First-principles data

the silver niobium fluoride AgNb2F12 (P-1, triclinic) was studied in r2SCAN+rVV10, where its calculated single-layer band gap equals 1.38 eV and its calculated smallest vertical gap between same-spin bands of the free-standing layer equals 1.39 eV.
N-site C complexed with Al-site Ca in aluminium nitride was studied in HSE, where its binding energy of the complex (isolated defects minus complex) for C_N^0 + Ca_Al^0 → (C_N-Ca_Al)^0 equals 1.06 eV, its binding energy of the complex (isolated defects minus complex) for C_N^0 + Ca_Al^- → (C_N-Ca_Al)^- equals 0.71 eV and its binding energy of the complex (isolated defects minus complex) for C_N^- + Ca_Al^- → (C_N-Ca_Al)^2- equals -0.89 eV.
Within r2SCAN+rVV10, C6H6NO6PZn (P21/m, monoclinic) is found to have an E_exf per unit area of 26.2 meV/Å², an energy cost per atom of exfoliating a layer of 37 meV/atom, a rigid-layer exfoliation energy of 31.9 meV/Å² and a single-layer ionisation potential of 5.86 eV.
A vacancy on the Cd sublattice in magnesium cadmium zinc selenide MgCd2ZnSe4 (I-4, tetragonal) (on the 2c site with fractional coordinates (0, 0.5, 0.25)) was studied in r2SCAN+rVV10 with HSE06 band edges, where its unpaired-spin count for q = +2 equals 0.00, its unpaired-spin count for q = -1 equals 1 and its unpaired-spin count for q = -2 equals 0.00.